At the DFT (PBEsol) level, orthorhombic SnSi<sub>3</sub>CGe<sub>3</sub> (Amm2, #38) (+2% [010] uniaxial strain, lateral dimensions fixed) shows an average nearest-neighbour interatomic distance of 2.242 Å, a shortest Ge–X distance (X in the first shell) of 2.399 Å and a maximum first-shell bond length around germanium of 2.671 Å.

According to r2SCAN meta-GGA, monoclinic ordered Hf<sub>0.25</sub>Zr<sub>0.5</sub>Ti<sub>0.25</sub>O<sub>2</sub> (P2/m, #10) (biaxially strained by +2% in the (001) plane, cell otherwise fixed) has an average nearest-neighbour interatomic distance of 2.064 Å, a shortest Hf–X distance (X in the first shell) of 2.105 Å and a maximum first-shell bond length around hafnium of 2.121 Å.

According to DFT (PBEsol), trigonal Y<sub>2</sub>NAs (P3m1, #156) (with the lattice vectors of La<sub>2</sub>NAs) has an average nearest-neighbour interatomic distance of 2.491 Å and an avg. 1NN shell distance (Y site) of 2.476 Å.

At the DFT-LDA level, orthorhombic VTiGe<sub>2</sub> (Amm2, #38) (with the lattice vectors of HfTiGe<sub>2</sub>) shows an average nearest-neighbour interatomic distance of 2.630 Å and an avg. NN distance at the V site (12 neighbors) of 2.865 Å.

According to DFT (PBE), hexagonal Lu<sub>3</sub>NiGa<sub>5</sub> (P-62m, #189) (+1% [0001] uniaxial strain, lateral dimensions fixed) has an average nearest-neighbour interatomic distance of 2.691 Å, a shortest Lu–X distance (X in the first shell) of 2.771 Å and a maximum first-shell bond length around lutetium of 3.562 Å.

At the DFT-LDA level, rhombohedral ordered MgSn<sub>0.5</sub>Ge<sub>0.5</sub>O<sub>3</sub> (R3, #146) (applied [1-100]–[0001] shear of +4.5%) shows an average nearest-neighbour interatomic distance of 1.934 Å, a shortest O–X distance (X in the first shell) of 1.855 Å and a maximum first-shell bond length around oxygen of 2.266 Å.

At the DFT (PBEsol) level, orthorhombic Nb<sub>2</sub>CN (Cmmm, #65) (applied [010]–[001] shear of +1.5%) shows an average nearest-neighbour interatomic distance of 2.176 Å, a shortest Nb–X distance (X in the first shell) of 2.137 Å and a maximum first-shell bond length around niobium of 2.272 Å.

According to DFT (PBEsol), a sheet of Sc2Te3 has an average nearest-neighbour interatomic distance of 2.850 Å, a distance between the outermost atomic planes of 6.832 Å, a unit-cell parameter a of 4.075 Å and an avg. NN distance at the Sc site (6 neighbors) of 2.911 Å.

At the DFT (PBEsol) level, Au3Pd2Sn (C2/m) (on the lattice of Au3In2Sn) shows an average nearest-neighbour interatomic distance of 2.759 Å and an avg. NN distance at the Pd site (9 neighbors) of 2.932 Å.

According to DFT (PBEsol), tetragonal SiTi (I-4m2, #119) (remark: doubtful) has an average nearest-neighbour interatomic distance of 2.491 Å and a unit-cell parameter a of 4.797 Å.

According to DFT (PBE), tetragonal ordered BaZr<sub>0.5</sub>Ti<sub>0.5</sub>O<sub>3</sub> (P4/mmm, #123) (biaxially strained by +2% in the (001) plane, cell otherwise fixed) has an average nearest-neighbour interatomic distance of 2.236 Å, a shortest Zr–X distance (X in the first shell) of 2.080 Å and a maximum first-shell bond length around zirconium of 2.165 Å.

According to DFT (PBE), trigonal ordered Mg<sub>0.25</sub>Cd<sub>0.25</sub>Zn<sub>0.5</sub>O (P3m1, #156) (+2% [11-20] uniaxial strain, lateral dimensions fixed) has an average nearest-neighbour interatomic distance of 2.027 Å, a shortest Zn–X distance (X in the first shell) of 1.998 Å and a maximum first-shell bond length around zinc of 2.052 Å.

According to PBE+D3(BJ), hexagonal InTe (P6<sub>3</sub>/mmc, #194) (biaxially strained by -3.6% in the (0001) plane, cell otherwise fixed) has an average nearest-neighbour interatomic distance of 2.789 Å, a shortest In–X distance (X in the first shell) of 2.758 Å and a maximum first-shell bond length around indium of 2.820 Å.

At the PBE+D3(BJ) level, trigonal ordered HfS<sub>1.5</sub>Se<sub>0.5</sub> (P3m1, #156) (applied [0001]–[11-20] shear of +3.38%) shows an average nearest-neighbour interatomic distance of 2.561 Å, a shortest Hf–X distance (X in the first shell) of 2.532 Å and a maximum first-shell bond length around hafnium of 2.671 Å.

According to DFT-LDA, monoclinic ordered Hf<sub>0.5</sub>Zr<sub>0.5</sub>O<sub>2</sub> (P2<sub>1</sub>/c, #14) (applied [001]–[010] shear of +2.25%) has an average nearest-neighbour interatomic distance of 2.061 Å, a shortest Hf–X distance (X in the first shell) of 2.048 Å and a maximum first-shell bond length around hafnium of 2.082 Å.

According to r2SCAN meta-GGA, tetragonal Re<sub>2</sub>CuGa (P4/mmm, #123) (with the lattice vectors of Re<sub>2</sub>AgGa) has an average nearest-neighbour interatomic distance of 2.642 Å and an avg. NN distance at the Cu site (14 neighbors) of 2.809 Å.